First-principles data

Compound; Symmetry; System; Method; Remark; Theoretical electronic band gap [eV]; experimental value
Cs2MgCoAg2S4; C222, no. 21; -; hybrid DFT (HSE06); -; 2.92; -
LaZrNbO6; P-31c, no. 163; -; DD-PBE0; -; 6.03; -
CuAl2S3I; Cm, no. 8; uniaxial strain ∥ [100]: +4.5%, transverse dimensions constant; HSE03; -; 2.43; -
Mn5Fe2Pd7; P4/mmm, no. 123; at the lattice parameters of Mn5Fe2Ni7; hybrid DFT (HSE06); -; 0.00; -
TiNb4; C2/m, no. 12; under uniaxial strain of -0.8% in the [100] direction; hybrid DFT (HSE06); -; 0.00; -
Cr2NbWN4; P3m1, no. 156; (0001) plane strained biaxially by +0.8%; DFT (PBEsol); -; 0.00; -
Sn7C; Pm, no. 6; -; mBEEF; -; 0.00; -
SnPb5S2Se4; C2/m, no. 12; -; hybrid DFT (HSE06); -; 0.51; -
ScFeC2; Amm2, no. 38; -; HISS; -; 0.00; -
PbHg5S4Se2; P3m1, no. 156; at the lattice parameters of PbCd5S4Se2; DFT (LDA); -; 0.00; -
C12O12Ru4S4; I-43m, no. 217; -; rVV10; -; 2.34; -
In2AlPAs2; Pm, no. 6; under uniaxial strain of +1% in the [001] direction; DFT (r2SCAN); -; 0.84; -
Pd5SnAs2; Immm, no. 71; at the lattice parameters of Ni5SnAs2; hybrid DFT (HSE06); -; 0.00; -
MgCd2Zn3Te6; Cm, no. 8; (010) plane strained biaxially by -1.5%; vdW-DF-C09; -; 1.03; -
indium monobismuthide; P-6m2, no. 187; under uniaxial strain of +1% in the [0001] direction; r2SCAN+D3(BJ); -; 0.00; -
potassium hexafluorophosphate; R-3, no. 148; [0001]–[11-20] shear strain: +3.6%; optB88-vdW; doubtful: the cell may not be fully relaxed; 7.55; -
C4H10N12O8; C2/c; at 3 GPa; r2SCAN+D4; -; 3.24; -
delafossite YCuO2; R-3m, no. 166; (10-10) plane strained biaxially by -2.4%; hybrid DFT (HSE06); -; 3.77; unstrained YCuO2 (phase not stated): optical gap = 3.5 eV
lead(II) carbonate; R32, no. 155; -; DFT (PBEsol); -; 3.11; PbCO3 (Pnma): band gap = 4.4 eV
C6H4Br2O2S; Pc, no. 7; (001) plane strained biaxially by +1%; DFT (LDA); -; 2.83; -
ScRhPtSn; I-4m2, no. 119; -; BEEF-vdW; -; 0.00; -
B6As5Sb; Cm, no. 8; (001) plane strained biaxially by -2%; HSE12s; -; 1.16; -
ordered Ba2CN2BrI0.5Cl0.5; P1, no. 1; -; SCAN; -; 4.13; -
Pb4CdS3Se2; R3m, no. 160; -; hybrid DFT (HSE06); -; 0.99; -